| Crystal | Symmetry | Functional | Remark | Hole conductivity effective mass (directional harmonic mean) [m_e] |
|---|---|---|---|---|
| Cd2Li2BrCl5 | P1 | r2SCAN+rVV10 | doubtful | 2.061 |
| Hg3SnS4 | P-43m | DFT-r2SCAN | - | 0.917 |
| HgCd2MgTe4 | P3m1 | DFT-r2SCAN | - | 0.193 |
| AlInCu2Se2S2 | P1 | TASK | - | 0.681 |
| InMg2SbO6 | R3 | DFT (LDA) | - | 2.637 |
| CaSrNI | R-3m | WC | doubtful | 3.165 |
| YSrF5 | P-1 | HLE17 | doubtful | 8.547 |
| In2SrP2 | R-3m | DFT-PBEsol | doubtful: the gap is so narrow that the bands may be inverted | 0.063 |
| BaSrTiSe4 | P21/m | TASK | doubtful | 0.831 |
| AlAuS2 | C2/c | DFT-r2SCAN | - | 0.461 |
| W2InScO8 | P-3m1 | DFT-PBEsol | doubtful | 1.668 |
| Sn2SiGeO8 | I-4m2 | DFT-r2SCAN | - | 2.740 |